DFT results

Formula	Symmetry	Theory	Result
La2AsO2	I4/mmm, #139	MACE-MPA-0 (machine-learned potential)	C44 28.69 GPa; Poisson's ratio from the Hill-averaged bulk and shear moduli 0.332; speed of sound (longitudinal, polycrystalline) 4.824 km s⁻¹; S-wave velocity of the polycrystalline material 2.419 km s⁻¹; elastic-constant Debye temperature TD 294.7 K
L10 NiPt	-	PBEsol	speed of sound (longitudinal, polycrystalline) 4.851 km s⁻¹; S-wave velocity of the polycrystalline material 2.509 km s⁻¹; elastic-constant Debye temperature TD 357.2 K